First-principles data

Q: What does MS2 give for cubic Ca2O6SnTi (space group Fm-3m) (remark: doubtful)?
A: The average electron effective mass is 2.34 m₀.

Q: What does r2SCAN meta-GGA give for orthorhombic BiFe2O8Sb (space group Immm) (+2.4% uniaxial strain along [100], other dimensions held) (remark: without LO-TO splitting)?
A: The ω_max(Γ) is 682 cm^-1.

Task: estimate the DFT (PBEsol) result for tetragonal CuPt3 (space group I4/mmm).
Answer: DOS within ~0.2 eV of EF 1.238 states/eV per atom, average electron speed at the Fermi level 2.613 10⁵ m/s, free-carrier plasma energy averaged over all directions 4.941 eV, bare in-plane plasma frequency ωp,ab 5.197 eV, c-axis Drude plasma frequency 4.383 eV and ⟨ρλ⟩ (orientational average) 7.516 10⁻¹⁶ Ω m²

Task: estimate the DFT (PBEsol) result for GaAlPSb (space group Pmm2) (+3% biaxial strain in the (010) plane) (remark: doubtful: it relaxed to a cell whose proportions differ from the given one's by over 8%).
Answer: energy relative to the unstrained structure 17.47 meV per atom and mean in-plane stress σ∥ (positive = tensile) 3.708 GPa

Task: estimate the r2SCAN+SOC result for Ta4ZrNbC2N4 (space group Cm).
Answer: DOS within ~0.4 eV of EF 0.319 states/eV per atom

Task: estimate the N12 result for rhombohedral C2TaTi3 (space group R-3m).
Answer: calculated bandgap 0.0 eV

Q: What does MS0 give for cubic AgBC4P4 (space group P-43m)?
A: The direction-averaged hole mass mh (harmonic mean) is 2.218 m₀.

Task: estimate the r2SCAN meta-GGA result for hexagonal B2Re (space group P6_3/mmc).
Answer: V/N 9 Å³/atom

Q: What does DFT (PBEsol) give for BaRh3Ga2 (space group P6/mmm)?
A: The softest optical mode frequency at q = 0 (negative if unstable) is 45.35 cm^-1, the phonon-limited in-plane resistivity ρab at 300 K is 34.05 μΩ-cm, the phonon-limited resistivity along the c axis at 300 K is 6.085 μΩ-cm, the λe-ph is 0.384 and the electron MFP at 300 K is 9.861 nm.

Q: What does WC give for monoclinic As4Ca2In2Sr (space group C2/m) (remark: doubtful: it includes the strain energy of another functional's geometry)?
A: The enthalpy of formation is -0.8 eV/atom.

Q: What does DFT-LDA give for monoclinic ordered PbSe0.8Te0.2 (space group C2/m)?
A: The softest optical mode frequency at q = 0 (negative if unstable) is 27.36 cm^-1.

Q: What does r2SCAN meta-GGA give for YInO3 (space group Pnma) (+0.8% biaxial strain in the (010) plane)?
A: The length of lattice vector a is 5.854 Å, the unit-cell parameter b is 8.030 Å, the c is 5.528 Å, the mass density is 6.434 g/cm^3, the average distance from each atom to its closest neighbor is 2.170 Å and the shortest In–neighbor distance in the first coordination shell is 2.141 Å.